bare Ru(0001), reaction Ru(tmm)(CO)3 → C7H5O3Ru* + H* (by C-H scission; Ru(tmm)(CO)3 = tricarbonyl(trimethylenemethane)ruthenium) at a full inhibitor layer of thiophene (bound by thiophene → C4H4S*; 2.5 per nm²), 1.57 nm² cell | r²SCAN+rVV10 | Bader net atomic charge of the reacting Ru at the saddle point 0.14 e | Bader net atomic charge of the reacting C at the saddle point -0.27 e | Bader net atomic charge of the reacting H at the saddle point -0.01 e